DFT results

Task: estimate the HSE06 result for substitutional Te on the Se site (next to 3 Cd and 3 Mg) in Cd2MgSSe2 in P3m1 (site fraction 1/18) (remark: doubtful: it includes the strain energy of another functional's geometry).
Answer: substitutional energy 0.89 eV

Q: What does GGA-PBEsol give for substitutional Sr on the Zr site in WC-type ZrTe (site fraction 1/18)?
A: The substitutional energy is 0.71 eV.

Task: estimate the r²SCAN result for substitutional Hf on the Sc site in Sc6Si2C in Fm-3m (site fraction 1/24).
Answer: substitutional energy 0.42 eV

Task: estimate the N12 result for substitutional C on the Zn site in ZnTe in P6422 (site fraction 1/12).
Answer: substitutional energy 5.28 eV

Task: estimate the HSE06 result for substitutional Sn on the Ga site in GaHf2C in R3m (site fraction 1/7) (remark: doubtful).
Answer: substitutional energy -0.17 eV

Q: What does GGA-PBEsol give for substitutional Ni on the Ir site in Co3Ir4Fe in C2/m (site fraction 1/16) (remark: doubtful: it relaxed to a cell whose proportions differ from the given one's by over 8%)?
A: The substitutional energy is 0.14 eV.

Task: estimate the GGA-PBEsol result for substitutional P on the Te site in RuZr6Te2 in P31m (site fraction 1/6).
Answer: substitutional energy -0.94 eV

Task: estimate the MS0 result for substitutional Bi on the Mg site in Sn2ZnMgAs4 in I-4 (site fraction 1/5) (remark: doubtful: it includes the strain energy of another functional's geometry).
Answer: substitutional energy 3.00 eV